Simulation summary

Task: estimate the DFT-HSE06 result for oxygen interstitial near the heterointerface of an amorphous Al2O3 film on amorphous SiO2 (z = 0.9 Å into a-Al2O3 (z = 0 at interface 2), nearest bonded atoms 4 Al at q = +2 and 4 Al at q = -2) (remark: one site in one model; the glass itself may hold the carrier; the defect moves or rebonds away from this site; an unsure charge correction; this method missed its lab check).
Answer: (+2/0) charge transition level above the VBM of amorphous Al2O3 0.37 eV, thermodynamic transition level (+2/0), energy below the conduction band minimum of amorphous Al2O3 5.07 eV, (+2/0) charge transition level above the VBM of amorphous SiO2 0.86 eV and thermodynamic transition level (+2/0), energy below the conduction band minimum of amorphous SiO2 6.62 eV